First-principles data

Task: estimate the PBEsol on r2SCAN geometries result for an extra Ta atom in amorphous Cu50Ta50 (relaxed from the largest voids, mean over sites) (remark: the same calculation in r2SCAN missed its lab check; a learned potential made the glass; other atoms move most in some hops; single hops understate the barrier to diffusion).
Answer: barrier of the easiest single hop 1.36 eV

Q: What does B3LYP-D4/C-PCM give for the second transition state in the aqueous cleavage of the Si-N bond of Si(OH)3-NHSiH3 (a cluster model of silicon nitride) by HF with H3PO4 (3 further explicit waters, etchant at 1 mol/L, its parts already together, associative path; at this point: Si-N breaks)?
A: The Si-N distance (bond to the leaving group) is 2.571 Å and the magnitude of the imaginary frequency is 59 cm-1.

Task: estimate the transition-state theory on r2SCAN+rVV10 result for bis(ethylcyclopentadienyl)ruthenium adsorbed on a full inhibitor layer of 1,3-dimethylimidazol-2-ylidene (bound by IMe → C5H7N2* + ½ H2; 3.4 per nm²) on bare Cu(111) slab (lateral cell area 1.48 nm², under 10 Pa of gas) (remark: not checked against measurements; with estimated vibrations).
Answer: log10 of the equilibrium fractional coverage by the intact molecule, ignoring reactions (250 °C) -8.1

Task: estimate the rev-vdW-DF2 result for the reaction CoCl* → Co* + Cl* on Co/Si-terminated CoSi(100) precovered with 15.4 Si per nm² (in-plane cell area 1.17 nm²) (remark: this method puts whole depositions too far uphill; the surface itself rearranges; the layer rearranges into a higher form than its reference, and a lower one may exist).
Answer: reaction energy (each species adsorbed separately) -1.23 eV

Q: What does r2SCAN+rVV10 give for the reaction HfCl4 → HfCl3* + Cl* at a full inhibitor layer of butanethiol (bound by BuSH + OH* → C4H9S* + H2O; 5.7 per nm²) on model of the native oxide film on cobalt, wurtzite CoO(0001) with bridging OH at a surface density of 5.7 nm⁻² (A = 1.40 nm² per cell) (remark: not checked against measurements; a structure isn't fully relaxed; from a constrained structure, not a true saddle)?
A: The transition-state energy (relative to the separated reactants) is 2.78 eV, the activation barrier (from the adsorbed state) is 3.10 eV and the shift of the transition-state energy by the inhibitor (inhibited less uninhibited surface, each at its best site) is 5.54 eV.

Q: What does PBEsol give for B33 NiZr (relaxed using the r2SCAN functional, a the shortest axis and b the longest) (remark: the lattice has imaginary phonons at 295 K in one or more functionals)?
A: The ballistic conductance per area (across the (111) plane) is 0.521 ×10¹⁵ S/m².

Q: What does B3LYP-D4/C-PCM give for the first reaction intermediate formed when HF breaks the Si-O bond of Si(OH)F₂-OSi(OH)₃ (a model cluster for SiO₂) in water (3 further explicit waters, etchant at 1 mol/L, associative path; at this point: adduct)?
A: The Si-O distance (bond to the leaving group) is 1.651 Å.

Q: What does B2GP-PLYP-D3(BJ)//ωB97X-D3(BJ) give for the gas-phase dissociative electron attachment e⁻ + As(O)H2 → As(O)H⁻ + H (remark: not checked against measurements)?
A: The thermochemical threshold energy at 0 K is 0.15 eV.

Task: estimate the HISS result for an interstitial O2 molecule in amorphous InGaZnO4 of low density (4.75 g/cm³) (at a site beside a void where it rests at charge 0 as a triplet O2 molecule, with O bonded to no metal, and O bonded to Zn at 2.49 Å) (remark: a learned potential made the glass; not checked against measurements, and a related check on crystals missed; one site in one model).
Answer: effective correlation energy U 0.92 eV

Task: estimate the LDA result for wurtzite GaN alloyed with Sc at 25% of the cation sites ((0001) thin film, in-plane biaxial strain +3%, one Ga₃₆Sc₁₂N₄₈ quasirandom supercell, homogeneous ferroelectric switching along the path through the planar h-BN-like configuration) (remark: the same calculation in r2SCAN+rVV10 missed its lab check; real films switch at far lower fields).
Answer: intrinsic coercive field from the path's steepest slope (forward) 20.0 MV/cm and intrinsic coercive field from the path's steepest slope (backward) 19.9 MV/cm

Q: What does r2SCAN with half a core hole give for an O atom (neighbours Zn at 1.97 Å (which has 4 O), Zn at 2.01 Å (5 O), Zn at 2.05 Å (5 O), In at 2.10 Å (6 O)) in amorphous InGaZnO_x (In/Ga/Zn molar ratio 1/3/6) (sample 1, generated by quenching, no defect introduced, smeared by 1 eV, energy axis anchored to the peak position measured for ZnO) (remark: such values missed their lab check; a learned potential made the glass)?
A: The onset of the O K-edge absorption (where the cross-section reaches 0.25 Mb) is 531.58 eV, the centroid of the O K-edge absorption (over 528 to 548 eV) is 538.97 eV, the peak energy of the O K-edge absorption (1st of 3 peaks) is 534.7 eV, the peak energy of the O K-edge absorption (2nd of 3 peaks) is 539.8 eV and the peak energy of the O K-edge absorption (3rd of 3 peaks) is 545.8 eV.

Q: What does r2SCAN give for a Ga atom (neighbours O at 1.85, 1.90, 1.99, 2.04 and 2.29 Å; H at 1.84 Å; nearest metal Ga at 2.77 Å; 1.84 Å from the defect) with the most spin in its sphere at an O vacancy holding two H (charge +1; as H2; the missing O was bonded to 3 Ga; nearest metals Ga at 2.2 Å, Ga at 2.2 Å, Ga at 2.5 Å, In at 3.5 Å and Ga at 3.7 Å) in amorphous In-Ga-O with In:Ga = 1:5 (remark: a learned potential made the glass; it may ionize in a larger cell; this form is never the stable one in HSE06)?
A: The net s spin on the atom (in its PAW sphere) is 0.065 electrons, the net p spin on the atom (in its PAW sphere) is 0.057 electrons and the net d spin on the atom (in its PAW sphere) is 0.016 electrons.

Task: estimate the r2SCAN result for an O atom (bonded to 3 Ga; 2.72 Å from the defect) at an O vacancy (charge 0; the missing O was bonded to 3 Ga; nearest metals Ga at 1.6 Å, Ga at 1.8 Å, Ga at 2.4 Å, Zn at 2.7 Å and Ga at 3.5 Å) in amorphous InGaZnO_x (In/Ga/Zn molar ratio 1/2/1) (remark: not checked against measurements; a learned potential made the glass; with the core hole its sign may differ).
Answer: initial-state O 1s binding-energy shift (relative to its element's mean in the defect-free film) 0.38 eV and initial-state O 1s binding-energy shift (relative to the same atom without the defect) 0.41 eV

Q: What does optB88-vdW on rev-vdW-DF2 geometries give for an ordered monolayer of the phosphonic acid C6H7O3P (R-PO(OH)2 → RPO3H* + ½ H2, R = phenyl) on unmodified ruthenium (0001) (molecular coverage 3.97 nm⁻², 2 per periodic cell) (remark: not checked against measurements)?
A: The reaction energy per molecule (from the uncoated surface and the gas, negative if favourable) is -2.63 eV.

Task: estimate the LDA on r2SCAN+rVV10 geometries result for a free-standing Hf₀.₅Zr₀.₅O₂ slab (parent phase: polar orthorhombic Pca21, orientation: (101), cation layers: 8) (P ∥ c, alt. Hf/Zr planes, O swapped for NH on both sides, 1 per side per 37 Å²) (remark: not checked against measurements; sensitive to the arrangement of H).
Answer: vacuum level at the polarization's positive face minus that at its negative face -1.52 eV

Task: estimate the r2SCAN result for the recoil ejection of Cl from the surface of Si0.5Ge0.5(100)-(2×1), with one Cl on each dimer atom (kick along the outward normal to the Cl atom, which has 1 Cl-Si bond to the surface and lies 0.11 Å below the highest atom, 1.22 nm² cell at 0 K).
Answer: length of its Cl-Si bond to the surface (before the kick) 2.04 Å and Bader charge of the kicked Cl (before the kick) -0.73 e